Calculated properties

transition-state theory with Eckart tunneling on ωB97M-V//ωB97X-D3(BJ) predicts that the ligand-exchange pathway from RhCl(PF3)2 + SiH(CH3)3 to RhH(PF3)2 + SiCl(CH3)3 in the gas phase (remark: not checked against measurements; one step's saddle wasn't found in DFT; overstated, as the saddle lies below the reactants) has a log10 of the per-collision reaction probability at 100 °C in the high-pressure limit of 0.0, a log10 of the per-collision reaction probability at 200 °C in the high-pressure limit of -0.1, a log10 of the per-collision reaction probability at 300 °C in the high-pressure limit of -0.7 and a log10 of the per-collision reaction probability at 400 °C in the high-pressure limit of -1.5.
transition-state theory with Eckart tunneling on ωB97M-V//ωB97X-D3(BJ) predicts that gas-phase silyl group transfer between IrCl(CO)3 and SiHCl3 producing Ir(SiCl3)(CO)3 and HCl (remark: not checked against measurements) has a log10 of the per-collision reaction probability at 100 °C in the high-pressure limit of -12.0, a log10 of the per-collision reaction probability at 200 °C in the high-pressure limit of -10.8, a log10 of the per-collision reaction probability at 300 °C in the high-pressure limit of -10.1 and a log10 of the per-collision reaction probability at 400 °C in the high-pressure limit of -9.5.
transition-state theory with Eckart tunneling on ωB97M-V//ωB97X-D3(BJ) gives Pt(CH3)2(CO)2 + OH → Pt(CH2)(CH3)(CO)2 + H2O (abstraction, gas phase) (remark: not checked against measurements; overstated, as the saddle lies below the reactants) a log10 of the per-collision reaction probability at 100 °C in the high-pressure limit of -3.1, a log10 of the per-collision reaction probability at 200 °C in the high-pressure limit of -3.2, a log10 of the per-collision reaction probability at 300 °C in the high-pressure limit of -3.2 and a log10 of the per-collision reaction probability at 400 °C in the high-pressure limit of -3.2.
transition-state theory with Eckart tunneling on ωB97M-V//ωB97X-D3(BJ) gives the gas-phase reaction SiH(CH3)2(N(CH3)2) + H2 = SiH2(CH3)(N(CH3)2) + CH4 (remark: this method missed its lab check on rates) a log10 of the per-collision reaction probability at 100 °C in the high-pressure limit of -41.4, a log10 of the per-collision reaction probability at 200 °C in the high-pressure limit of -33.7, a log10 of the per-collision reaction probability at 300 °C in the high-pressure limit of -28.6 and a log10 of the per-collision reaction probability at 400 °C in the high-pressure limit of -25.0.
transition-state theory with Eckart tunneling on ωB97M-V//ωB97X-D3(BJ) predicts that the ligand-exchange pathway from W(CH3)3F3 + Al(CH3)3 to W(CH3)4F2 + Al(CH3)2F in the gas phase (remark: not checked against measurements; overstated, as the saddle lies below the reactants) has a log10 of the per-collision reaction probability at 100 °C in the high-pressure limit of -0.8, a log10 of the per-collision reaction probability at 200 °C in the high-pressure limit of -2.0, a log10 of the per-collision reaction probability at 300 °C in the high-pressure limit of -2.8 and a log10 of the per-collision reaction probability at 400 °C in the high-pressure limit of -3.4.
transition-state theory with Eckart tunneling on ωB97M-V//ωB97X-D3(BJ) predicts that the gas-phase insertion RhH(CO)4 + SiHCl → Rh(SiH2Cl)(CO)4 (remark: this method missed its lab check on rates; may be far slower at low pressure) has a log10 of the per-collision reaction probability at 100 °C in the high-pressure limit of -5.6, a log10 of the per-collision reaction probability at 200 °C in the high-pressure limit of -5.4, a log10 of the per-collision reaction probability at 300 °C in the high-pressure limit of -5.4 and a log10 of the per-collision reaction probability at 400 °C in the high-pressure limit of -5.3.
transition-state theory with Eckart tunneling on ωB97M-V//ωB97X-D3(BJ) predicts that the gas-phase protolysis Pt(MeCp)(CH3)(NH2)2 + NH3 → Pt(MeCp)(NH2)3 + CH4 (remark: this method missed its lab check on rates) has a log10 of the per-collision reaction probability at 100 °C in the high-pressure limit of -32.3, a log10 of the per-collision reaction probability at 200 °C in the high-pressure limit of -26.8, a log10 of the per-collision reaction probability at 300 °C in the high-pressure limit of -23.0 and a log10 of the per-collision reaction probability at 400 °C in the high-pressure limit of -20.3.
transition-state theory with Eckart tunneling on ωB97M-V//ωB97X-D3(BJ) gives the gas-phase silylation Rh(hfac)(CO)2 + SiHCl3 → Rh(SiCl3)(CO)2 + Hhfac (Hhfac: hexafluoroacetylacetone (enol), hfac: hexafluoroacetylacetonate) (remark: not checked against measurements) a log10 of the per-collision reaction probability at 100 °C in the high-pressure limit of -17.4, a log10 of the per-collision reaction probability at 200 °C in the high-pressure limit of -14.8, a log10 of the per-collision reaction probability at 300 °C in the high-pressure limit of -13.2 and a log10 of the per-collision reaction probability at 400 °C in the high-pressure limit of -12.0.